DFT (PBEsol) run on CdMg3Te4 (Pm) finished: bulk modulus = 37 GPa